We ran DFT-PBEsol on the (110) surface of RuNiAl2 (space group P4/mmm) (4.2 Å film) and found that its γ$_{surf}$ is 2.31 J m-2.
We ran DFT-PBE on NbTi$_2$N$_3$ (001) (space group I4/mmm, no. 139) (6.5 Å thick) and found that its γ$_{surf}$ is 1.33 J m-2.
We ran SevenNet-l3i5 (machine-learned potential) on the (100) surface of NaFeAs (space group P4/nmm) (5.9 Å film) and found that its γ$_{surf}$ is 0.62 J m-2.
We ran DFT (LDA) on Ti$_3$CN$_2$ (10$\bar{1}$0) (space group P$\bar{3}$m1, no. 164) (10.5 Å thick) (remark: doubtful: it includes the strain energy of another functional's geometry) and found that its γ$_{surf}$ is 3.49 J m-2.
When the (001) surface of IrSi (space group P213) (7.1 Å film) is calculated with DFT-PBEsol, the γ$_{surf}$ is 1.59 J m-2.
When hexagonal TiZnO$_3$ (0001) (18.4 Å thick) is calculated with MACE-MPA-0 (machine-learned potential), the γ$_{surf}$ is 0.64 J m-2.
When monoclinic ZrO$_2$ (010) (space group P2$_1$/c, no. 14) (5.2 Å thick) is calculated with rigid-ion Morse (force field), the γ$_{surf}$ is 3.77 J m-2. In experiments on ZrO2 (monoclinic, P21/c), the mean surface energy is 2.9 J/m² (surface enthalpy, hydrated surface, averaged over facets, calorimetry on nanoparticles).
We ran MACE-MPA-0 (machine-learned potential) on NaCl-type BiLu (001) (12.5 Å thick) and found that its γ$_{surf}$ is 0.42 J m-2.
When AlNaGe (100) (space group P4/nmm, no. 129) (8.4 Å thick) is calculated with DFT-r2SCAN (remark: doubtful: it includes the strain energy of another functional's geometry), the γ$_{surf}$ is 0.64 J m-2.
When PbTaSe$_2$ (11$\bar{2}$0) (space group P$\bar{6}$m2, no. 187) (3.5 Å thick) is calculated with SevenNet-0 (machine-learned potential), the γ$_{surf}$ is 0.71 J m-2.
We ran PBE+D3(BJ) on GaIn$_2$P$_3$ (100) (space group I$\bar{4}$m2, no. 119) (6.1 Å thick) (remark: doubtful: it includes the strain energy of another functional's geometry) and found that its γ$_{surf}$ is 0.91 J m-2.
When ordered Zr$_{0.5}$Ti$_{0.5}$Si (010) (space group Pmc2$_1$, no. 26) (10.3 Å thick) is calculated with PET-MAD-S 1.6 (machine-learned potential), the γ$_{surf}$ is 2.38 J m-2.
We ran MACE-MPA-0+D3(BJ) (machine-learned potential) on Ge$_2$SiN$_4$ (010) (space group P2$_1$/m, no. 11) (7.6 Å thick) and found that its γ$_{surf}$ is 2.34 J m-2.
When the (001) surface of rock-salt MgS (space group Fm-3m) (10.4 Å film) is calculated with DFT-r2SCAN, the γ$_{surf}$ is 0.49 J m-2.
We ran DFT (LDA) on the (11-20) surface of Ga2GeTe (space group R3m) (6.2 Å film) and found that its γ$_{surf}$ is 0.64 J m-2.
When SiC (11$\bar{2}$0) (space group R$\bar{3}$m, no. 166) (4.6 Å thick) is calculated with non-SCC DFTB (tight binding), the γ$_{surf}$ is 2.62 J m-2. Experiment gives SiC (hexagonal, P63mc) a mean surface energy of 3 J/m².
We ran MACE-MPA-0 (machine-learned potential) on TlNi$_2$Se$_2$ (101) (space group I4/mmm, no. 139) (11.0 Å thick) and found that its γ$_{surf}$ is 0.22 J m-2.
When the (100) surface of TiGeSi (space group Fdd2) (3.7 Å film) is calculated with DFT-PBE, the γ$_{surf}$ is 1.56 J m-2.
When the (010) surface of PtNiSi2 (space group Pmc21) (5.9 Å film) is calculated with DFT-r2SCAN, the γ$_{surf}$ is 2.16 J m-2.
We ran DFT-PBEsol on the (11-20) surface of MgHgTe2 (space group R3m) (6.9 Å film) and found that its γ$_{surf}$ is 0.29 J m-2.
When the (100) surface of Cu3Al4 (space group C2/m) (13.0 Å film) is calculated with EAM (force field), the γ$_{surf}$ is 1.22 J m-2.
We ran PET-OMat-S (machine-learned potential) on the (100) surface of In3PAs2 (space group I-4m2) (4.3 Å film) and found that its γ$_{surf}$ is 0.40 J m-2.
When rutile RuO$_2$ (001) (4.6 Å thick) is calculated with DFT-PBEsol, the γ$_{surf}$ is 2.30 J m-2.
We ran r2SCAN+SOC on TaTiSi$_4$ (010) (space group Amm2, no. 38) (3.5 Å thick) (remark: doubtful: it includes the strain energy of another functional's geometry) and found that its γ$_{surf}$ is 2.10 J m-2.
When Sc$_2$CO (11$\bar{2}$0) (space group P$\bar{6}$m2, no. 187) (7.5 Å thick) is calculated with MACE-MPA-0 (machine-learned potential), the γ$_{surf}$ is 1.40 J m-2.
When NiCuSeTe (11$\bar{2}$0) (space group R3m, no. 160) (7.3 Å thick) is calculated with BLYP (remark: doubtful: it includes the strain energy of another functional's geometry), the γ$_{surf}$ is -0.11 J m-2.
When Zr$_3$Te$_2$S (10$\bar{1}$0) (space group R32, no. 155) (5.5 Å thick) is calculated with DFT-PBE, the γ$_{surf}$ is 0.87 J m-2.
When Zn$_2$Cd$_2$S$_3$Te (11$\bar{2}$0) (space group P3m1, no. 156) (10.1 Å thick) is calculated with DFT-r2SCAN (remark: doubtful: it includes the strain energy of another functional's geometry), the γ$_{surf}$ is 0.16 J m-2.
When the (100) surface of CuCrF4 (space group Cmmm) (10.1 Å film) is calculated with DFT-PBEsol, the γ$_{surf}$ is 1.04 J m-2.
We ran DFT-PBE on the (010) surface of lautite (CuAsS) (space group Pnma, no. 62) (5.7 Å thick) and found that its γ$_{surf}$ is 0.37 J m-2.
We ran DFT-PBEsol on ordered InP$_{0.6}$As$_{0.4}$ (100) (space group I$\bar{4}$m2, no. 119) (4.2 Å thick) and found that its γ$_{surf}$ is 0.52 J m-2.
When Al$_4$CuRu (100) (space group I422, no. 97) (5.9 Å thick) is calculated with rev-vdW-DF2 (remark: doubtful: it includes the strain energy of another functional's geometry), the γ$_{surf}$ is 1.74 J m-2.